First-principles data

- 1T-PtSe₂-monolayer-supported Rh2 cluster, most stable three-dimensional or standing geometry: r2SCAN+rVV10 minimum Rh-Rh interatomic distance in the cluster 2.30 angstrom, shortest adsorbate–Se(surface) distance 2.47 angstrom, total Bader charge of the cluster 0.17 e, net Hirshfeld spin moment of the cluster 3.2 Bohr magnetons, cluster–support adhesion energy, E_adh (gas-phase cluster fixed in the adsorbed geometry as reference, positive for binding) 2.53 eV
- dried amorphous SiO2, with strained, exposed Si and 1.4 free OH per nm², N atom (in C4H12NSi; bonded to 2 C and Si; accepting an H bond from O) of reacted SiH2(NEt2)2 (split into C4H12NSi (on O) and C4H10N (on Si)), coverage 0.69 per nm²: r2SCAN+rVV10 (remark: one small patch, and a learned potential made the glass; the surface is metastable, as it has a lower form; other products may be lower) r(N-C) 1.47 angstrom, r(N-Si) 1.75 angstrom, H···acceptor distance of the hydrogen bond accepted from O 1.76 angstrom, perpendicular height above the outermost heavy atom of the adsorbate-free substrate 0.9 angstrom
- aqueous [MoCl(OH)3(H2O)2]⁻, octahedral, quartet: ωB97M-V/SMD//B3LYP-D4 with no outer waters (remark: a structure keeps a stray imaginary mode) highest occupied MO energy -7.079 eV, LUMO energy level (E_LUMO, potentially a diffuse state) 0.626 eV, continuum solvation energy -403.3 kJ/mol, μ about the COM 15.21 D
- zinc-blende GaP (F-43m), interstitial H, charge -1, no free-carrier scattering, 1e20 defects/cm³: HSE06 (partly with r2SCAN force constants) + T-matrix and Boltzmann transport (remark: the same calculation in r2SCAN missed its lab check on dopants that give free carriers; the defect's scattering is probably a little low; may not be converged in the phonon mesh) phonon thermal conductivity at 200 K 60.5 W m-1 K-1, phonon thermal conductivity at 400 K 32.9 W m-1 K-1, phonon thermal conductivity at 600 K 23.3 W m-1 K-1